SnSi2CGe2 [No. 44] / optB88-vdW / density of states within about 0.2 eV of the Fermi energy 0.225 states/eV per atom
(101)-oriented PtPb4 surface [No. 125], 4.4 Å thick / r2SCAN+SOC / density of states within about 0.2 eV of the Fermi energy 0.542 states/eV per atom